DFT results

Zn2GeS4 (I-4) (wavelength: 580, thickness: 500, diameter: 5, bias: 0, gap: HSE06, bands: semilocal) was studied in AMSET (on r2SCAN's bands), where its electron drift mobility in the photodiode equals 160.5 cm² V⁻¹ s⁻¹ and its μp in the photodiode equals 24.2 cm² V⁻¹ s⁻¹.
NaCl-type MgSe was studied in Boltzmann equation in r2SCAN, where its wave-like tunneling fraction of the lattice thermal conductivity at 300 K from the Boltzmann transport equation with r2SCAN equals 1.02 %, its ratio of largest to smallest principal lattice thermal conductivity at 300 K from the phonon Boltzmann equation at the r²SCAN level equals 1.00, its κ_lat along the lowest-conductivity axis (T = 300 K, BTE, r²SCAN) equals 10.65 W m⁻¹ K⁻¹, its r2SCAN average phonon linewidth-to-frequency ratio at 300 K equals 3.2 % and its κl,avg (300 K, phonon BTE, r2SCAN) equals 10.65 W m⁻¹ K⁻¹.
Sc6TeO12 (R-3) (temperature: 300, mass of: Te, mass: 183.8) was studied in Boltzmann equation in r2SCAN, with Te's mass set to 183.8, where its off-diagonal share of the phonon thermal conductivity at 300 K from r2SCAN Boltzmann transport with one atomic species assigned a different mass equals 9.00 %, its four-phonon contribution to the total scattering rate of heat-carrying phonons at 300 K with one element's mass modified (BTE, r2SCAN) equals 12.0 %, its κ-weighted median phonon MFP at 300 K with mass substitution on one element (Boltzmann transport, r2SCAN meta-GGA) equals 61.4 nm, its κph,a (300 K, r2SCAN BTE, modified mass for one atomic species) equals 6.97 W m⁻¹ K⁻¹, its κL along b at 300 K (r2SCAN, phonon BTE, modified mass for one element) equals 6.97 W m⁻¹ K⁻¹ and its lattice thermal conductivity along the c axis at 300 K (BTE, r2SCAN, one element's mass modified) equals 8.80 W m⁻¹ K⁻¹.
Ba2Sc2O5 (Pbam) was studied in G0W0 with the Bethe-Salpeter equation (from r2SCAN) (remark: estimated for the indirect exciton, with the direct one at 4.04 eV), where its calculated Eg^opt (G0W0+BSE) equals 3.91 eV.
Within r2SCAN+rVV10, Cd5Na7 (C2/m) is found to have a calculated band gap Eg of 0.00 eV.
The (10-14) surface of TiScN2 (R-3m) was studied in GGA-PBEsol, where its surface formation energy equals 1.41 J/m^2.
Within Eliashberg theory (on r2SCAN's linear response, with PBEsol's spin-orbit correction), HgNa12 (Im-3) is found to have a Sommerfeld coefficient γ (r2SCAN, SOC-corrected where applicable) of 17.85 mJ/(mol K²), a superconducting transition temperature from anisotropic Eliashberg theory in r2SCAN, including any correction for spin-orbit coupling of 0.0 K, a λ of 0.30, a superconducting critical temperature Tc (isotropic Migdal–Eliashberg, r2SCAN, with any spin–orbit coupling correction) of 0.0 K, a λep⟨(ħω)²⟩ in r²SCAN, including any correction for spin–orbit coupling of 28 meV² and an ω_log of 5.93 meV.
Within r2SCAN+rVV10, CuS2 (Pnnm) is found to have a reflectivity difference ΔR between polarisations at λ = 633 nm of 33 points.
Within r²SCAN, the (001) surface of MgTe2O5 (Pbcn) is found to have a surface formation energy of 0.38 J/m^2.
Within r²SCAN, CoTi2 (Fd-3m) is found to have a heat of formation of -0.21 eV/atom.
Ba2GeTe4 (Ama2) was studied in HSE, where its heat of formation equals -1.22 eV/atom.
Within r2SCAN+rVV10, Al5Se8 (F-43m) is found to have a V/N of 21.6 A^3/atom.